{"formula": "LiCaCoH6", "sg": "F-43m", "xc": "PBEsol", "formation enthalpy [eV atom⁻¹]": -0.49}
{"formula": "HZnOF", "sg": "Pnma", "xc": "r2SCAN", "formation enthalpy [eV atom⁻¹]": -1.79}
{"formula": "Au9Nb2Ti", "sg": "P-3m1", "xc": "TM", "remark": "doubtful: it includes the strain energy of another functional's geometry", "formation enthalpy [eV atom⁻¹]": 0.16}
{"formula": "Cs2SN2", "sg": "R-3m", "xc": "SCAN", "formation enthalpy [eV atom⁻¹]": -0.75}
{"formula": "Ba3SiSe4O", "sg": "R3m", "xc": "r2SCAN", "formation enthalpy [eV atom⁻¹]": -2.05}
{"formula": "BaAg2SiSe2Te2", "sg": "C2", "xc": "HSE06", "formation enthalpy [eV atom⁻¹]": -0.79}
{"formula": "AlAgGeO4", "sg": "I-4", "xc": "r2SCAN", "formation enthalpy [eV atom⁻¹]": -1.96}
{"formula": "GaIrHfMg", "sg": "F-43m", "xc": "SCAN", "formation enthalpy [eV atom⁻¹]": -0.69}
{"formula": "Lu3K3SeS5", "sg": "P31m", "xc": "HSE06", "formation enthalpy [eV atom⁻¹]": -1.99}
{"formula": "CSi3Ge4", "sg": "R3m", "xc": "PET-MAD-S 1.6 (machine-learned potential)", "formation enthalpy [eV atom⁻¹]": 0.31}
{"formula": "AgPt8", "sg": "I4/mmm", "xc": "WC", "remark": "doubtful: it includes the strain energy of another functional's geometry", "formation enthalpy [eV atom⁻¹]": 0.02}
{"formula": "brannerite-type MnV2O6", "sg": "C2/m", "xc": "LDA", "remark": "doubtful: it includes the strain energy of another functional's geometry", "formation enthalpy [eV atom⁻¹]": -2.38, "measured": "formation enthalpy -2.303 eV/atom (298 K, calorimetry)"}